Computed values

threefold vacancy beside Sn in HfO2 at Δμ(O) = −2 eV by r2SCAN (Freysoldt) => depth of the first electron 2.06 eV, optical depth of the first electron 3.59 eV, correlation energy U -0.531 eV, binding energy 0.379 eV